DFT results

Crystal & Space group & Case & Method & Remark & E_form [eV] \\
\hline
VPt2Pd6 & Fmmm & neutral V-on-Pd antisite (next to 8 Pd, 3 Pt and 1 V), 27-atom cell, from the pure elements & r2SCAN meta-GGA & - & -0.87 \\
hexagonal I3Ru & P63/mcm, no. 193 & neutral oxygen interstitial, I-rich limit, 24-atom supercell & r²SCAN+rVV10 & doubtful: the cells may differ in a second way, such as a distortion that only some of them made, so their differences needn't come from the stated change & -0.59 \\
Sc8Te & P-62m & neutral Sc vacancy (12-fold site), 27-atom cell, Sc-rich & PET-OMAD-S (machine-learned potential) & - & 1.82 \\
orthorhombic ordered La2S0.5Se2.5 & Immm, no. 71 & neutral lanthanum vacancy (next to 6 Se), vs. pure elements, 30 atoms/cell & r2SCAN meta-GGA & - & 9.36 \\
HfSn3O8 & Cm & neutral O vacancy (site 6 of 8), 36-atom cell, from the pure elements & r²SCAN+rVV10 & - & 4.51 \\
cubic CoY2Zn & Fm-3m, no. 225 & neutral zinc antisite on the yttrium site, vs. pure elements, 32 atoms/cell & r2SCAN meta-GGA & doubtful: the cells may be in different spin or electronic states, so their differences needn't come from the stated change & -1.60 \\
orthorhombic BiCaNa3Sb2Sr2 & Amm2, no. 38 & neutral bismuth vacancy, vs. pure elements, 36 atoms/cell & HSE06 hybrid DFT & doubtful: it includes the strain energy of another functional's geometry & 3.16 \\
tetragonal GeSc2SiV2 & P4mm, no. 99 & neutral scandium vacancy (9-fold site), vs. pure elements, 24 atoms/cell & DFT-LDA & doubtful: it includes the strain energy of another functional's geometry & 3.73 \\
trigonal ordered Sn0.125Ge0.125Si0.75 & P3m1, no. 156 & neutral oxygen interstitial, vs. pure elements, 32 atoms/cell & DFT (PBEsol) & - & -2.83 \\
tetragonal Co2Ga2IrMn2Pt & P-4m2, no. 115 & neutral gallium antisite on the manganese site, vs. pure elements, 32 atoms/cell & PET-OMat-S (machine-learned potential) & - & -0.13 \\
trigonal BaSiSnSrZn2 & P3m1, no. 156 & neutral zinc vacancy (next to 3 Sn), vs. pure elements, 24 atoms/cell & HSE06 hybrid DFT & doubtful: it includes the strain energy of another functional's geometry & 0.97 \\
monoclinic Co3Fe5Pt8 & Pm, no. 6 & neutral cobalt antisite on the iron site (site 4 of 5), vs. pure elements, 32 atoms/cell & SOGGA11 & doubtful: it includes the strain energy of another functional's geometry & 0.27 \\
Mn5Co3 & Cmmm & neutral Co vacancy (next to 2 Co and 10 Mn), 32-atom cell, Mn-rich & DFT (PBEsol) & doubtful: the cells may be in different spin or electronic states, so their differences needn't come from the stated change & 2.72 \\
hexagonal BTeZr2 & P63/mmc, no. 194 & neutral boron vacancy, vs. pure elements, 32 atoms/cell & r2SCAN meta-GGA & - & 2.02 \\
triclinic Nb3Se5 & P1, no. 1 & neutral niobium vacancy (site 5 of 6), Nb-rich limit, 48-atom supercell & DFT (PBEsol) & - & 4.02 \\
tetragonal TeTi & I41md, no. 109 & neutral carbon interstitial, Ti-rich limit, 36-atom supercell & r2SCAN meta-GGA & - & 2.02 \\
tetragonal SbScSr & P4/nmm, no. 129 & neutral strontium self-interstitial, vs. pure elements, 24 atoms/cell & r2SCAN meta-GGA & - & 3.30 \\
Ba3Au2Zn2P4 & P-3m1 & neutral Ba vacancy (next to 6 Au and 6 P), 33-atom cell, from the pure elements & PET-OMat-S (machine-learned potential) & - & 3.01 \\
tetragonal Ni3PdSn4Sr2 & P-4m2, no. 115 & neutral strontium vacancy, vs. pure elements, 30 atoms/cell & r²SCAN+rVV10 & - & 3.76 \\
tetragonal Al3BaZn & I4mm, no. 107 & neutral aluminum vacancy (4-fold site), vs. pure elements, 45 atoms/cell & r²SCAN+SOC & - & 1.41 \\
ScPdP & P31m & neutral Sc-on-Pd antisite, 27-atom cell, from the pure elements & r²SCAN+D3(BJ) & - & 0.88 \\
tetragonal Te2V3 & I4/mmm, no. 139 & neutral vanadium vacancy (9-fold site), Te-rich limit, 25-atom supercell & PET-OMat-S (machine-learned potential) & doubtful: it includes the strain energy of another functional's geometry & 1.03 \\
tetragonal MgNOSc & P4/mmm, no. 123 & neutral nitrogen vacancy, vs. pure elements, 32 atoms/cell & HSE06 hybrid DFT & doubtful: it includes the strain energy of another functional's geometry & 4.57 \\
Li3As & P63/mmc & neutral As vacancy, 24-atom cell, As-rich & MACE-MPA-0 (machine-learned potential) & - & 3.51 \\